A (110)-oriented surface of ordered CdTe0.5S0.5 (No. 33) was studied in r²SCAN+rVV10, where its surface energy equals 0.41 J/m2.